[rigid-ion Morse (force field)] barium strontium zirconium oxide BaSrZr2O6 in Fm-3m (remark: doubtful): energy relative to the Amm2 order = 1.758 meV/atom